Task: estimate the r2SCAN+rVV10 result for P63/mmc LiO(0001) on R-3 CaSnO3(0001).
Answer: work of separation per unit area 1.86 J/m^2, shortest interatomic distance across the interface 2.15 Å and interfacial dipole shift 0.166 eV

Task: estimate the r2SCAN+rVV10 result for KCl(100) [Fm-3m] on Ge2Sb2Te5(0001) [P-3m1].
Answer: work of separation per unit area 0.193 J/m^2, shortest interatomic distance across the interface 3.62 Å and interfacial dipole shift -0.277 eV

Task: estimate the r2SCAN+rVV10 result for RbF(100) [Fm-3m] on InN(10-10) [P6_3mc].
Answer: work of separation per unit area 0.603 J/m^2, shortest interatomic distance across the interface 2.24 Å and interfacial dipole shift -2.49 eV

Q: What does r2SCAN+rVV10 give for NaI(110) [Fm-3m] on P(010) [Cmce], coincidence cell 2?
A: The work of separation per unit area is 0.238 J/m^2, the shortest interatomic distance across the interface is 3.59 Å and the interfacial dipole shift is 0.232 eV.

Q: What does r2SCAN+rVV10 give for B(01-12) [R-3m] on HfO2(001) [P4_2/nmc]?
A: The work of separation per unit area is 3.03 J/m^2, the shortest interatomic distance across the interface is 1.44 Å and the interfacial dipole shift is 0.771 eV.

Task: estimate the r2SCAN+rVV10 result for AuZn(100) [Pm-3m] on MgO(100) [Fm-3m] (remark: this method failed a lab check: work of separation).
Answer: work of separation per unit area 0.801 J/m^2

Task: estimate the r2SCAN+rVV10 result for RbCaF3(100) [Pm-3m] on GeAsSe(001) [Pnna].
Answer: work of separation per unit area 0.278 J/m^2, shortest interatomic distance across the interface 2.99 Å and interfacial dipole shift -0.407 eV

Task: estimate the r2SCAN+rVV10 result for F-43m GaP(110) on P63mc AlN(11-20).
Answer: work of separation per unit area 1.21 J/m^2, shortest interatomic distance across the interface 1.82 Å and interfacial dipole shift 0.990 eV

Q: What does r2SCAN+rVV10 give for Ti(10-10) [P6_3/mmc] on BeO(11-20) [P6_3mc] (remark: this method failed a lab check: work of separation)?
A: The work of separation per unit area is 1.46 J/m^2.

Q: What does r2SCAN+rVV10 give for P63/mmc Ru(10-11) on P6222 TaGe2(10-11)?
A: The work of separation per unit area is 4.87 J/m^2, the shortest interatomic distance across the interface is 2.45 Å and the contact potential difference Φ(Ru) − Φ(TaGe2) is 0.356 eV.

Task: estimate the r2SCAN+rVV10 result for K2Se(111) [Fm-3m] on Sr2Ge(100) [Pnma].
Answer: work of separation per unit area 0.641 J/m^2, shortest interatomic distance across the interface 3.26 Å and interfacial dipole shift -1.82 eV

Q: What does r2SCAN+rVV10 give for GaN(10-10) [P6_3mc] on Zr3N4(100) [Pnma]?
A: The work of separation per unit area is 1.91 J/m^2, the shortest interatomic distance across the interface is 1.98 Å and the interfacial dipole shift is -7.55e-05 eV.